Task: estimate the PBE+D3(BJ) result for a two-dimensional (2D) nanosheet of NbCoTe$_2$ [P2$_1$/c, #14] (2 layers thick).
Answer: mean distance to the nearest neighbour 2.535 Å, height between the outermost atoms 11.82 Å and mean spacing of the layers 7.117 Å

Task: estimate the PBEsol result for a HfTiN(1 0 0) slab [Cmmm, #65] (slab thickness = 3.5 Å).
Answer: mean distance to the nearest neighbour 2.091 Å, distance between the film's outermost nuclei 2.554 Å and shortest distance between two atoms 2.016 Å

Task: estimate the PBEsol result for a 1H-CaAlSi(11-20) slab (slab thickness = 4.2 Å).
Answer: mean distance to the nearest neighbour 2.633 Å, distance between the film's outermost nuclei 2.480 Å and shortest distance between two atoms 2.402 Å

Q: What does PBEsol give for a rutile-type RuO$_2$(0 0 1) slab (slab thickness = 10.8 Å)?
A: The mean distance to the nearest neighbour is 1.895 Å, the distance between the film's outermost nuclei is 9.109 Å and the shortest distance between two atoms is 1.822 Å.

Q: What does PBE give for a (001) film of CoSi (about 9 Å thick, with Ru for the outermost Co)?
A: The mean distance to the nearest neighbour is 2.322 Å, the height between the outermost atoms is 7.719 Å and the distance from a replaced site to the nearest atom of the rest of the film is 2.374 Å.

Task: estimate the PBEsol result for a Pb$_2$SSe(11-20) slab [R-3m, #166] (slab thickness = 4.2 Å).
Answer: mean distance to the nearest neighbour 2.724 Å, distance between the film's outermost nuclei 1.995 Å and shortest distance between two atoms 2.693 Å

Q: What does PBEsol give for a Na$_2$MnCl$_4$(0 1 0) slab [Pbam, #55] (slab thickness = 11.8 Å)?
A: The mean distance to the nearest neighbour is 2.542 Å, the distance between the film's outermost nuclei is 10.43 Å and the shortest distance between two atoms is 2.400 Å.

Task: estimate the PBE result for a BeFeNi$_2$(1 1 0) slab [P4/mmm, #123] (slab thickness = 3.6 Å).
Answer: mean distance to the nearest neighbour 2.256 Å, distance between the film's outermost nuclei 1.760 Å and shortest distance between two atoms 2.189 Å

Task: estimate the PBE result for a Ba$_2$YTaO$_6$(1 1 0) slab [Fm-3m, #225] (slab thickness = 9.0 Å).
Answer: mean distance to the nearest neighbour 2.164 Å, distance between the film's outermost nuclei 8.587 Å and shortest distance between two atoms 1.869 Å

Task: estimate the PBE result for a Ni(3 1 1) slab (slab thickness = 9.5 Å).
Answer: mean distance to the nearest neighbour 2.430 Å, distance between the film's outermost nuclei 8.249 Å and shortest distance between two atoms 2.403 Å

Q: What does PBE give for a GaAl$_2$P$_3$(11-20) slab [P3m1, #156] (slab thickness = 7.8 Å)?
A: The mean distance to the nearest neighbour is 2.349 Å, the distance between the film's outermost nuclei is 6.261 Å and the shortest distance between two atoms is 2.336 Å.

Q: What does PBE give for an YAuGe(11-20) slab [P6$_3$mc, #186] (slab thickness = 6.7 Å)?
A: The mean distance to the nearest neighbour is 2.773 Å, the distance between the film's outermost nuclei is 5.012 Å and the shortest distance between two atoms is 2.670 Å.